Simulation summary

| Crystal | Symmetry | Functional | Result |
|---|---|---|---|
| ScMo<sub>5</sub> | C2/m | r2SCAN meta-GGA | ε<sub>2</sub> at 3 eV excluding the intraband (Drude) term 24; ε<sub>2</sub> at 5 eV excluding the intraband (Drude) term 16 |
| Cs3V2Br9 | P63/mmc | r2SCAN+U+rVV10 | m<sub>e</sub>* 2.10 m_0 |